DFT results

We ran MS2 on hexagonal SnV4C2Se (P-6m2, #187) (remark: doubtful: it includes the strain energy of another functional's geometry) and found that its formation energy from the elements is -0.48 eV atom⁻¹.

We ran PET-OMAD-S (machine-learned potential) on TiGe (P63/mmc) and found that its volume per atom is 17.4 Å^3/atom.

When tetragonal SnCd3Se4 (I-42m, #121) (+1% uniaxial strain along [100]) is calculated with r2SCAN meta-GGA, the volume per atom is 31.1 Å^3/atom.

When V2Mn (I4/mmm) is calculated with HSE06 hybrid DFT, the C13 is 141.1 GPa, the C33 is 452.9 GPa, the C44 is 115.5 GPa, the Poisson's ratio (Voigt–Reuss–Hill average) is 0.281, the longitudinal wave speed c_L in a polycrystal is 7.621 km/s and the polycrystalline transverse sound velocity is 4.209 km/s.

We ran HSE06 hybrid DFT on cubic AlPtTiLi (F-43m, #216) (on the lattice of LiTiPtIn) and found that its calculated E_g^dir is 1.947 eV.

We ran r2SCAN meta-GGA on tetragonal AlHg2CuS4 (I-4, #82) and found that its effective mass of electrons is 0.10 m0.

We ran r2SCAN meta-GGA on orthorhombic Al3In2As3P2 (Imm2, #44) (at 6 GPa) and found that its a is 3.981 angstrom, its length of lattice vector b is 3.981 angstrom, its lattice parameter c is 28.18 angstrom, its volumetric mass density is 4.442 g cm⁻³, its nearest-neighbor distance averaged over all atoms is 2.413 angstrom and its minimum first-shell coordination distance d_min of P is 2.359 angstrom.

We ran GGA-PBEsol on monoclinic Al2In2N3P (Cm, #8) (+1% uniaxial strain along [001]) (remark: without LO-TO splitting) and found that its highest optical phonon frequency at Γ is 668 1/cm.